DFT-PBEsol run on Pd3In (Pm-3m), +1.5% biaxial strain in the (111) plane finished: V/N = 15.9 Å³ per atom
DFT-r2SCAN run on AlB2As3 (Imm2) finished: V/N = 16.5 Å³ per atom
r2SCAN+D3(BJ) run on P2 S1 Se3 Zr4 (Pm, #6) finished: average bond length from S to its 3 closest atoms = 2.568 Å, average bond length from Se to its 3 closest atoms = 2.686 Å
DFT (LDA) run on Pt1 Se1 (P42/mmc, #131) finished: V/N = 20.8 Å³ per atom
rev-vdW-DF2 run on Br1 Cl5 Cs1 Ge1 Tl1 (Imm2, #44) finished: elastic-constant Debye temperature TD = 153.5 K
revM11 run on Mn1 Te4 Zn3 (P-42m, #111) finished: net magnetic moment μ = 0.00 Bohr magnetons per atom
DFT-PBEsol run on H6 Ir1 Na1 Pb1 (F-43m, #216) finished: compression modulus = 44 GPa
DFT-r2SCAN run on O6 Pb3 Sn1 (R-3, #148), at 1.5 GPa (remark: without LO-TO splitting) finished: ω_max(Γ) = 682 cm^-1
DFT-HSE06 run on CsTlY2Se4 (P-6m2) finished: calculated electronic band gap = 2.34 eV
DFT (LDA) run on Ga2AlPAs2 (I-4m2), -0.8% biaxial strain in the (001) plane finished: calculated Eg^dir = 1.330 eV
DFT-PBEsol run on Nb1 Ta8 Zr3 (C2/m, #12) finished: V/N = 18.7 Å³ per atom
DFT-HSE06 run on Mg2 Mn5 S1 Te6 (R3m, #160) (remark: not the ground state) finished: calculated electronic band gap = 1.44 eV
MS2 run on Al1 Ir1 S1 (Pmn21, #31) finished: V/N = 16.0 Å³ per atom
DFT-r2SCAN run on Ag2 Ga2 Ge1 O6 (C2/m, #12) finished: V/N = 12.6 Å³ per atom
HSE12+SOC run on Au2 Si3 Sr2 Zn3 (C2, #5) (remark: doubtful: the cell and its end members may not have kept one structure) finished: ΔE_mix vs. I4mm SrAuZn3 and I4mm SrAuSi3 = 25.48 meV/atom
PET-OMAD-S (machine-learned potential) run on Al3 As2 In1 Sb2 (R3m, #160), at 3 GPa finished: V/N = 26.0 Å³ per atom